Simulation summary

crystal	case	functional	remark	lower bound on the base-10 logarithm of the uptake rate on W(110) relative to SiOCH at 150 °C	upper limit of log10 of the uptake rate on W(110) over that on SiOCH at 150 °C
W(110) (bare) versus SiOCH, represented by methylated amorphous SiO2 with 2.8 Si–CH3 and 1.4 OH per nm²	initial uptake of bis(ethylcyclopentadienyl)ruthenium after the inhibitor 3-hexyne (100 Pa; a full layer wherever it stays), precursor at 10 Pa	transition-state theory on rev-vdW-DF2//r²SCAN+rVV10 (no better than guessing on published processes)	this method missed its lab check on sticking probabilities; first steps on ideal surfaces, not a film's selectivity; one patch of a glass that a learned potential made; the limits are for a further step that takes 1 s or no time; the slab may have a lower form; this approach missed its lab check on selectivity; uptake on SiOCH may be too high; uptake on W(110) is rough	-0.4	2.6